First-principles data

formula	symmetry	case	theory	vacuum work function [eV]
TiPt5Si	#139	(1 1 6) facet	DFT (r2SCAN)	5.22
ScWC2	#194	(10-12) facet	DFT (r2SCAN)	4.46
VTc2Sb	#225	(2 1 1) facet	r2SCAN+rVV10	4.44
Hf5Hg2B8	#164	(0001) facet	DFT (r2SCAN)	4.66
CsY2Sc2GeS4	#166	(0001) facet	DFT (r2SCAN)	2.00
AgNb2Se4	#63	(0 0 1) facet	DFT (r2SCAN)	3.79
TiPd4Zn3	#11	(1 2 -2) facet	DFT (r2SCAN)	4.68
dinickel boride	#64	(2 2 1) facet, without spin polarization	DFT (r2SCAN)	5.17
CaCoSi2	R-3m	(10-17) surface	DFT (r2SCAN)	3.67
Zr5In7Ga5Sn3	I4/m	(112) surface	DFT (r2SCAN)	4.06
La2Ir5Ga2	#166	(10-17) facet	DFT (r2SCAN)	3.59
Ti2PtBN	#166	(0001) facet	DFT (r2SCAN)	4.22
SrIr2As2	#139	(1 1 6) facet	DFT (r2SCAN)	3.52
NiAlSi	#166	(01-15) facet, without spin polarization	DFT (r2SCAN)	4.81
InTh5Te4	#51	(1 1 5) facet	r2SCAN+rVV10	2.93
Th2N3H2	#166	(0001) facet	r2SCAN+D4	2.07
Co2Rh	#139	(1 1 6) facet	DFT (r2SCAN)	4.61
Pt8Cu7In3	#65	(1 0 0) facet	r2SCAN+rVV10	4.80
La3Ir2	R-3m	(0001) surface	DFT (r2SCAN)	2.65
Zr3Sb	#86	(1 2 0) facet	DFT (r2SCAN)	3.67
SrCoAl2	Cmcm	(010) surface	DFT (r2SCAN)	2.22
Ta3Pt2	#139	(1 1 0) facet	DFT (r2SCAN)	4.77
Cu2Be3B	#166	(11-20) facet	DFT-PBEsol	4.43
tetragonal tungsten monoboride	-	(1 1 2) facet	DFT (r2SCAN)	4.78
YTaC2	#62	(1 0 1) facet	DFT (r2SCAN)	2.65
Pt4AlGe2Si	P21	(100) surface	DFT (r2SCAN)	4.92
HfIrGa5	P4/mmm	(102) surface	DFT (r2SCAN)	4.31
FePd7	#139	(1 1 6) facet	DFT (r2SCAN)	4.91
LaNi2Al3	#191	(11-20) facet, without spin polarization	DFT (r2SCAN)	3.83
Ta4Co3Au2	I4/mmm	(110) surface	DFT (r2SCAN)	4.49
Ni4GeSi	#11	(1 0 1) facet, without spin polarization	DFT (r2SCAN)	4.93
SrCa2Cu2ZnSi3	#63	(0 1 1) facet	DFT (LDA)	3.87